Computed values

* Zn(OH)(H2O)2-SeH + H2O2 intermediate of aqueous Zn-Se bond oxidation (cluster model of ZnSe), 3 further explicit waters, etchant at 1 mol/L, multistep oxidation; at this point: with the bond whole and a new group other than water on the metal: B3LYP-D4/C-PCM Zn-Se distance (bond to the leaving group) 2.400 Å